Q: What does r2SCAN+rVV10 give for the reaction MoF6 → MoF5* + F* at a full inhibitor layer of bis(dimethylamino)dimethylsilane (bound by SiMe2(NMe2)2 + H* → SiC4H12N* + C2H7N; 2.1 per nm²), less one molecule per cell, on a-SiO2 with a surface OH coverage of 4.1 per nm² (in-plane cell area 1.45 nm²) (remark: one patch of a glass that a learned potential made; the reference layer relaxed to a lower form; the slab has a lower form)?
A: The Bader net atomic charge of the reacting Si at the saddle point is 3.34 e, the Bader net atomic charge of the reacting O at the saddle point is -1.12 e, the Bader net atomic charge of the reacting Mo at the saddle point is 3.10 e and the Bader net atomic charge of the reacting F at the saddle point is -0.83 e.